Calculated properties

HSE06 on r²SCAN geometries predicts that an H atom (neighbours Ga at 1.56 Å (which has 3 O), Ga at 1.92 Å (4 O); nearest O at 2.17 and 2.56 Å) at an O vacancy holding one H (charge +1; as H on metal; the missing O was bonded to 4 Ga; nearest metals Ga at 1.8 Å, Ga at 2.1 Å, Ga at 2.2 Å, Ga at 2.3 Å and Ga at 3.4 Å) in amorphous Ga2O3 (remark: such values missed their lab check, which had only other elements; a learned potential made the glass) has a ²H quadrupole coupling constant C_Q of 0.086 MHz and an asymmetry ηQ of the quadrupole coupling tensor of 0.33.
r²SCAN predicts that an H atom (neighbours Ga at 1.56 Å (which has 3 O), Zn at 1.88 Å (3 O); nearest O at 2.67 and 2.69 Å; H at 2.16 Å) at an O vacancy holding two H (charge 0; as two H on metals; the missing O was bonded to 2 Ga and 1 Zn; nearest metals Ga at 1.9 Å, Zn at 1.9 Å, Ga at 2.2 Å, Ga at 2.8 Å and In at 3.6 Å) in amorphous In-Ga-Zn oxide (In:Ga:Zn = 2:1:1) (remark: such values missed their lab check, which had only other elements; a learned potential made the glass; includes a lasting rearrangement of the glass) has a ²H quadrupole coupling constant C_Q of 0.079 MHz and an asymmetry ηQ of the quadrupole coupling tensor of 0.28.